Simulation summary

| Formula | Symmetry | Case | Method | Remark | Result |
|---|---|---|---|---|---|
| TiNbFe | #74 | - | r²SCAN | - | lowest zone-center optical phonon frequency (negative if imaginary) 22.60 1/cm |
| Nb4VCrC2N4 | #8 | (100)-plane biaxial strain: +1.5% | PET-OMAD-S (machine-learned potential) | - | lowest zone-center optical phonon frequency (negative if imaginary) 162.6 1/cm |
| C2Cl4S2 | P21/c | at 6 GPa | HSE06+D3(BJ) | - | lowest zone-center optical phonon frequency (negative if imaginary) 65.96 1/cm |
| beta-V2O5 | #11 | uniaxial strain ε = +2.4% along [100] | PET-MAD-S 1.6+D3(BJ) (machine-learned potential) | - | lowest zone-center optical phonon frequency (negative if imaginary) 92.02 1/cm |
| NbV3C4 | #25 | - | PET-OMat-S (machine-learned potential) | - | lowest zone-center optical phonon frequency (negative if imaginary) 118.2 1/cm |
| InGaO3 | R3c | -0.75% biaxial strain in the (0001) plane | GGA-PBEsol | - | lowest zone-center optical phonon frequency (negative if imaginary) 134.6 1/cm; κl,avg (300 K) 11.28 W m-1 K-1; lattice thermal conductivity perpendicular to the c axis at 300 K 11.12 W m-1 K-1; c-axis κ_lat at 300 K 11.61 W m-1 K-1; average lattice thermal conductivity of the isotopically pure crystal at 300 K 11.31 W m-1 K-1 |
| InAl3N4 | #25 | - | GGA-PBEsol | - | lowest zone-center optical phonon frequency (negative if imaginary) 138.3 1/cm; orientationally averaged electronic relative permittivity εr,∞ 5.369; polarization-averaged long-wavelength refractive index 2.317 |
| ZrSnPtS6 | P3m1 | +2.25% shear strain between [1-100] and [0001] | PET-OMAD-S+D3(BJ) (machine-learned potential) | doubtful: it relaxed to a cell whose proportions differ from the given one's by over 8% | lowest zone-center optical phonon frequency (negative if imaginary) 32.06 1/cm |
| LiRuF6 | #148 | - | SevenNet-l3i5 (machine-learned potential) | - | lowest zone-center optical phonon frequency (negative if imaginary) 33.79 1/cm |
| PtAu4 | #87 | (100)-plane biaxial strain: +0.75% | EAM (force field) | - | lowest zone-center optical phonon frequency (negative if imaginary) 63.12 1/cm |
| Nb4Cu3 | #191 | - | MACE-MPA-0 (machine-learned potential) | - | lowest zone-center optical phonon frequency (negative if imaginary) 85.80 1/cm |
| Hf3Sn | #223 | in the unit cell of Nb3Sn | r²SCAN | - | lowest zone-center optical phonon frequency (negative if imaginary) 96.49 1/cm |
| HfZr3Pt8 | #71 | - | r²SCAN | - | lowest zone-center optical phonon frequency (negative if imaginary) -30.84 1/cm |
| B3 MgTe | - | uniaxial strain ε = -1% along [001] | PBEsol+D3(BJ)-ATM | - | lowest zone-center optical phonon frequency (negative if imaginary) 248.9 1/cm; orientationally averaged electronic relative permittivity εr,∞ 5.618; polarization-averaged long-wavelength refractive index 2.370; double refraction (ne − no) -0.005 |
| Cd5Hg3S8 | #156 | (0001)-plane biaxial strain: -3% | GGA-PBEsol | - | lowest zone-center optical phonon frequency (negative if imaginary) 15.34 1/cm |
| ZrRhPtPd | #47 | - | GGA-PBEsol | - | lowest zone-center optical phonon frequency (negative if imaginary) 132.8 1/cm; EPC constant λ 0.279; electron MFP at 300 K 8.224 nm |